rVV10 run on C₈H₃₂N₄O₁₆P₄ (I4̄, tetragonal) finished: computed band-gap energy = 5.17 eV
MS2 run on ZrMnO₃ (R3c, rhombohedral), +1.5% biaxial strain in (0001), no Poisson relaxation finished: computed band-gap energy = 2.63 eV